Simulation summary

r2SCAN ΔSCF on r2SCAN+rVV10 geometries gives a Cl atom (bonded to 3 W of the surface; one of 2 alike) of the adsorbed product of the step MoCl4* → MoCl3* + Cl* (earlier: MoCl5 dissociates at its bond to Cl) on bare W(110) (coverage 0.88 per nm²) (remark: its lab check passed, but had no case like this; the product may have lower forms) an EB(Cl 2p3/2) (EF = 0, calibrated to one experimental line) of 199.47 eV. r2SCAN ΔSCF on r2SCAN+rVV10 geometries gives a Cl atom (bonded to Ga of the surface) of reacted SiCl4 (split into Cl3Si (on O and Zn) and Cl (on Ga)) on bare, unpassivated amorphous InGaZnO₄ (coverage 0.86 per nm²) (remark: its lab check passed, but had no case like this; one small patch, and a learned potential made the glass; other products may be lower) a binding energy Eb of the chlorine 2p3/2 level with respect to the vacuum level of the surface without adsorbates (calibrated to one measured line) of 204.65 eV. RPBE ΔSCF on r2SCAN+rVV10 geometries predicts that a Cl atom (bonded to Ti of the surface; one of 2 alike) of reacted Cl2 (split into 2 × Cl (on Ti)) on bare TiN(100) (coverage 0.86 per nm²) (remark: its lab check passed, but had no case like this; other products may be lower) has an EB(Cl 2p3/2) (EF = 0, calibrated to one experimental line) of 197.99 eV. PBEsol ΔSCF on r2SCAN+rVV10 geometries predicts that a Cl atom (bonded to 3 Ir of the surface; one of 2 alike) of reacted Cl2 (split into 2 × Cl (on Ir)) on bare Ir(111) surface (coverage 0.98 per nm²) (remark: other products may be lower) has an EB(Cl 2p3/2) (EF = 0, calibrated to one experimental line) of 198.92 eV.